Calculated properties

[HSE06 with spin-orbit coupling where it matters, averaged at 300 K, over all directions] Al3Si2As3 (Pmn21, orthorhombic), carriers: holes: mean hole mass in HSE06 = 0.56 mₑ
[HSE06 with spin-orbit coupling where it matters, averaged at 300 K, over all directions] Hg3BeSe4 (I-42m, tetragonal): mean hole mass in HSE06 = 0.60 mₑ
[HSE06 with spin-orbit coupling where it matters, averaged at 300 K, over all directions] MgIn2Te4 (I-4, tetragonal): mean hole mass in HSE06 = 0.64 mₑ
[HSE06 with spin-orbit coupling where it matters, averaged at 300 K, over all directions] ordered In0.6Al0.4P (Imm2, orthorhombic): mean hole mass in HSE06 = 0.42 mₑ
[HSE06 with spin-orbit coupling where it matters, averaged at 300 K, over all directions] ZnBe3Se4 (Pmn21), carriers: holes: mean hole mass in HSE06 = 0.63 mₑ
[HSE06 with spin-orbit coupling where it matters, averaged at 300 K, over all directions] ZnInAl4As5Te (Pc, monoclinic): mean hole mass in HSE06 = 0.55 mₑ
[HSE06 with spin-orbit coupling where it matters, averaged at 300 K, over all directions] Be2GeSiP4 (I-4, tetragonal): mean hole mass in HSE06 = 0.45 mₑ
[HSE06 with spin-orbit coupling where it matters, averaged at 300 K, over all directions] RaAg2GeS4 (I222), carriers: holes: mean hole mass in HSE06 = 0.50 mₑ
[HSE06 with spin-orbit coupling where it matters, averaged at 300 K, over all directions] CaMg2Te3 (Pnnm): mean hole mass in HSE06 = 0.86 mₑ
[HSE06 with spin-orbit coupling where it matters, averaged at 300 K, over all directions] Be7AlAsTe7 (Pmm2, orthorhombic), carriers: holes: mean hole mass in HSE06 = 0.41 mₑ
[HSE06 with spin-orbit coupling where it matters, averaged at 300 K, over all directions] CdIn2GeN4 (I-42m): mean hole mass in HSE06 = 0.85 mₑ
[HSE06 with spin-orbit coupling where it matters, averaged at 300 K, over all directions] ordered Sc0.25Ga0.75N (Cmcm, orthorhombic), carriers: holes: mean hole mass in HSE06 = 1.48 mₑ
[HSE06 with spin-orbit coupling where it matters, averaged at 300 K, over all directions] MgCdZn2S4 (Pmm2, orthorhombic): mean hole mass in HSE06 = 0.76 mₑ
[HSE06 with spin-orbit coupling where it matters, averaged at 300 K, over all directions] BaMgSbCl (R-3m): mean hole mass in HSE06 = 0.58 mₑ
[HSE06 with spin-orbit coupling where it matters, averaged at 300 K] Si: mean hole mass in HSE06 = 0.37 mₑ; vs measured: hole mass = 0.56 m_e (single value)
[HSE06 with spin-orbit coupling where it matters, averaged at 300 K, over all directions] wurtzite BeSe (P63mc, hexagonal): mean hole mass in HSE06 = 0.61 mₑ
[HSE06 with spin-orbit coupling where it matters, averaged at 300 K] Cu4ZrTe4 (I-42m, tetragonal): mean hole mass in HSE06 = 1.07 mₑ
[HSE06 with spin-orbit coupling where it matters, averaged at 300 K, over all directions] Al3AsS3 (Pmm2): mean hole mass in HSE06 = 0.85 mₑ
[HSE06 with spin-orbit coupling where it matters, averaged at 300 K, over all directions] Mg2InPSe2 (Imm2): mean hole mass in HSE06 = 0.94 mₑ
[HSE06 with spin-orbit coupling where it matters, averaged at 300 K, over all directions] CdZnBe2Te4 (Pc, monoclinic), carriers: holes: mean hole mass in HSE06 = 0.45 mₑ
[HSE06 with spin-orbit coupling where it matters, averaged at 300 K, over all directions] HgCdAl4Te8 (C2, monoclinic), carriers: holes: mean hole mass in HSE06 = 0.47 mₑ
[HSE06 with spin-orbit coupling where it matters, averaged at 300 K, over all directions] CdZn7Se8 (F-43m): mean hole mass in HSE06 = 0.71 mₑ
[HSE06 with spin-orbit coupling where it matters, averaged at 300 K, over all directions] SrBe2P2 (I4/mmm): mean hole mass in HSE06 = 0.42 mₑ
[HSE06 with spin-orbit coupling where it matters, averaged at 300 K, over all directions] ordered Ga0.5Al0.5P (P-4m2, tetragonal): mean hole mass in HSE06 = 0.59 mₑ
[HSE06 with spin-orbit coupling where it matters, averaged at 300 K, over all directions] AgGaSi3H2Cl3 (P-1), carriers: holes: mean hole mass in HSE06 = 0.54 mₑ
[HSE06 with spin-orbit coupling where it matters, averaged at 300 K, over all directions] Mg2ZnBeTe4 (Pc), carriers: holes: mean hole mass in HSE06 = 0.70 mₑ
[HSE06 with spin-orbit coupling where it matters, averaged at 300 K, over all directions] Zn2BeS3 (Cmc21, orthorhombic): mean hole mass in HSE06 = 0.75 mₑ
[HSE06 with spin-orbit coupling where it matters, averaged at 300 K, over all directions] Ag2MgSn2Cl8 (C2/m, monoclinic): mean hole mass in HSE06 = 2.40 mₑ
[HSE06 with spin-orbit coupling where it matters, averaged at 300 K] ZnAl2P2S (P3m1, trigonal): mean hole mass in HSE06 = 0.78 mₑ
[HSE06 with spin-orbit coupling where it matters, averaged at 300 K, over all directions] Al2S3 (R-3c, rhombohedral): mean hole mass in HSE06 = 0.89 mₑ
[HSE06 with spin-orbit coupling where it matters, averaged at 300 K, over all directions] In2AlP3 (Cmc21, orthorhombic): mean hole mass in HSE06 = 0.79 mₑ
[HSE06 with spin-orbit coupling where it matters, averaged at 300 K, over all directions] Ag2Al6AsP3S4 (Pm, monoclinic), carriers: holes: mean hole mass in HSE06 = 0.55 mₑ